Formula & Symmetry & Case & Method & Volume [Å³ per atom] \\
\hline
zinc-blende GaSb & F-43m & - & PBEsol & 28.6 \\
ordered W0.75Mo0.25 & P2/m, no. 10 & - & PET-OMAD-S (machine-learned potential) & 15.6 \\
ordered Ba0.5Sr0.5TiO3 & P4mm, no. 99 & uniaxial [110] strain of +1.6% & PET-MAD-S 1.6+D3(BJ) (machine-learned potential) & 12.4 \\
SiGeO4 & P21 & - & SevenNet-0 (machine-learned potential) & 16.2 \\